First-principles data

We ran DFT-r2SCAN on Mn3B4 (Immm) and found that its bulk modulus K is 242 GPa. We ran DFT-r2SCAN on cubic lutetium beryllium oxide (Lu₂BeO₄) (No. 227) and found that its elastic shear modulus is 80 GPa and its Young's modulus is 203 GPa. We ran DFT-r2SCAN on ThCoSn (P4/nmm) and found that its maximum local moment m_max is 1.39 μB, its saturation magnetic polarisation Js is 0.21 T, its magnitude of the spin polarisation of the Fermi-level density of states is 2 % and its energy advantage of parallel spin alignment over the best alternative arrangement is 22 meV per magnetic atom. When orthorhombic zirconium germanide (ZrGe₇) (No. 63) is calculated with DFT-r2SCAN, the crystal density is 5.78 g/cm³, the atomization energy per atom is 4.25 eV/atom and the electronic density of states at the Fermi level N(EF) is 0.293 per eV per atom. We ran DFT-r2SCAN on orthorhombic Nb-In-Sn compound Nb₂InSn (No. 44) and found that its crystal density is 8.49 g/cm³, its energy above the lowest-energy combination of other phases is 103 meV/atom, its atomization energy per atom is 4.70 eV/atom and its electronic density of states at the Fermi level N(EF) is 0.52 per eV per atom. When monoclinic lanthanum bismuth zinc oxide (LaBiZnO₄) (No. 14) is calculated with the learned potential PET-MAD, at its own relaxed structure and not DFT's, the equilibrium volume predicted by a machine-learned interatomic potential is 16.16 A^3/atom, the formation energy from a machine learning potential at its own optimized geometries is -2.227 eV/atom and the machine-learned force field energy above the hull of competing phases at MLFF-optimised geometries is 66 meV/atom. When tetragonal Mn-Ni-Be-Ga compound MnNi₄Be₂Ga (No. 123) is calculated with DFT-r2SCAN, the volume is 10.3 A^3/atom. When tetragonal calcium iron tantalum nitride (Ca₂Fe₂TaN₅) (No. 113) is calculated with DFT-r2SCAN, the volume is 15.1 A^3/atom. We ran DFT-r2SCAN on tetragonal magnesium beryllium carbide (MgBeC) (No. 129) and found that its elastic shear modulus is 119 GPa and its Young's modulus is 279 GPa. We ran DFT-HSE06 on cubic Cs₄SiBr₃ (No. 217) and found that its theoretical direct band gap is 2.16 eV. We ran DFT-r2SCAN on orthorhombic Cu₂CdSiS₄ (No. 31) and found that its crystal density is 4.31 g/cm³, its energy above the lowest-energy combination of other phases is -17 meV/atom and its atomization energy per atom is 3.80 eV/atom. When it is measured, the density is 4.27 g/cm³ (orthorhombic, X-ray density). We ran DFT-r2SCAN on monoclinic magnesium indium carbide (Mg₂InC) (No. 11) and found that its enthalpy of formation is -0.04 eV/atom. We ran r²SCAN+rVV10 on triclinic AuSnBO₄ (No. 1) and found that its volume is 11.9 A^3/atom. We ran DFT-r2SCAN on CuSc3O6 (Imma) and found that its total magnetic moment per atom is 0.00 μB/atom. We ran r²SCAN+rVV10 on tetragonal mercury beryllium selenide (HgBeSe₂) (No. 84) and found that its volume is 26.9 A^3/atom. We ran PBEsol+DMFT at 600 K with a fixed double counting, paramagnetic on monoclinic palladium selenide (Pd₅Se₂) (No. 15) and found that its Eg (DMFT, paramagnetic) is 0.0 eV, its correlation-induced mass enhancement calculated with DMFT is 1.09, its electronic specific heat coefficient γ per formula unit from dynamical mean-field theory is 8.5 mJ/(mol K²), its largest single-axis instantaneous local moment from dynamical mean-field theory is 0.78 μB and its largest long-time local moment (z component, paramagnetic DMFT) is 0.04 μB.